r2SCAN meta-GGA predicts that Ta3H2 (space group C2/m) has a unscreened plasma energy of free electrons of 5.14 eV, a least unscreened plasma energy over polarisations of 4.87 eV, a lowest plasmon of 22.31 eV, a sunlight absorbed by an opaque piece of 43 %, a daylight through a 10 nm film of 21 % and a width of hyperbolic range of 0.00 eV.